Calculated properties

[BEEF-vdW] zinc-blende CuCl in No. 216: K0 = 40 GPa [observed: bulk modulus 40 GPa (zincblende)]